At the B3LYP-D4/C-PCM level, the third transition state in the aqueous cleavage of the Si-O bond of SiF3-OAs(OH)2 (a cluster model of arsenic-doped oxide) by acid hydrolysis with H3O⁺ (3 further explicit waters, etchant at 1 mol/L, associative path; at this point: H transfer) shows an internuclear distance of the scissile Si–O bond to the leaving group of 1.785 angstrom and a magnitude of the imaginary vibrational frequency of 394 cm⁻¹.